C6 Mo1 Si2 Ti3 (C2) (-1% biaxial strain in the (001) plane) was studied in r²SCAN, where its largest Mo–ligand distance in the first coordination shell equals 2.005 Å and its out-of-plane strain ε⊥ for the (001) orientation equals 1.172 %.

Within GGA-PBEsol, B6 Mo5 (Cmmm) (-3% biaxial strain in the (001) plane) is found to have a largest Mo–ligand distance in the first coordination shell of 2.429 Å and an out-of-plane strain ε⊥ for the (001) orientation of 3.163 %.